Simulation summary

OsAl2 (I4/mmm), (001) surface, 8.3 Å film | PBEsol | work function 3.18 eV
ordered ZnSi0.5Ge0.5P2 (I-4, No. 82) | LDA | volume 18.7 Å³/atom